{"formula": "O monovacancy near the interface of SnO(001) capped with amorphous Al2O3", "case": "layer: amorphous Al2O3, distance from interface 2: 2.6 Å, bonded atoms: 3 Al", "xc": "HISS", "remark": "one site in one model; a lower structure may be missing; the same calculation in HSE06 missed its lab check", "transition level above valence band of SnO (+2/0) [eV]": 0.29}